| compound | space group | method | remark | net moment [μB/atom] |
|---|---|---|---|---|
| ScCoNi3As4 | Pm | r2SCAN+rVV10 | - | 0.00 |
| V8ReGe | P2/m | PBEsol | - | 0.00 |
| Co2Al2Si | P-3m1 | r2SCAN | - | 0.00 |
| BaCuTiTe3 | Cmcm | PBEsol | - | 0.16 |
| CuCo2O3 | P63mc | r2SCAN+U | - | 0.00 |
| MgRu | P41 | r2SCAN | the magnetic order is undecided | 0.00 |
| ZnV4S8 | F-43m | r2SCAN | - | 0.46 |
| GdBi3O6 | Pa-3 | r2SCAN+rVV10 | the magnetic order is undecided | 0.70 |
| Hf2Fe9Ge4Si2 | R-3m | r2SCAN | - | 0.50 |
| SrAu5Al2As | Pmma | r2SCAN | - | 0.00 |
| Ni3GaAs3 | Pmn21 | r2SCAN+rVV10 | - | 0.00 |
| ScOsO4 | P2/c | r2SCAN | - | 0.00 |
| NiGaF5 | Immm | r2SCAN+U | - | 0.00 |
| ScGa5As | Cm | r2SCAN | - | 0.00 |
| NdSc(BH4)6 | Fm-3 | r2SCANh | 4f moments left out | 0.00 |
| NiAlSb | P4/nmm | r2SCAN+rVV10 | - | 0.00 |
| Sr3VSb3 | Cmce | r2SCAN | the magnetic order is undecided | 0.00 |
| Ti2Nb7WSe16 | P-6m2 | r2SCAN+rVV10 | the magnetic order is undecided | 0.06 |
| Sc2Ge2Te5 | Pm | r2SCAN+rVV10 | - | 0.00 |
| Mn3Os3Ga2 | P-4m2 | r2SCAN | the magnetic order is undecided | 0.00 |
| Ta2O2N | P-3 | r2SCAN | - | 0.00 |
| Ti2MnNiGeSi | Pmn21 | r2SCAN+rVV10 | - | 0.00 |
| Ti3CoOs | I4mm | PBEsol | - | 0.00 |
| CoPtGa2Te6 | P21/m | r2SCAN+rVV10 | - | 0.00 |